Crystal	Symmetry	Case	Method	Density of states within about 0.2 eV of the Fermi level [states/eV per atom]
Mg2RuGa(10-10) surface	No. 194	11.2 Å thick layer	r2SCAN-L	0.649
Hf2GaN(11-20) surface	No. 160	9.5 Å thick layer	HSE06	0.373
NbAu2(10-10) surface	No. 191	12.0 Å thick layer	PBEsol	0.843
ZrPdAg(110) surface	No. 107	7.4 Å thick layer	HSE06	0.545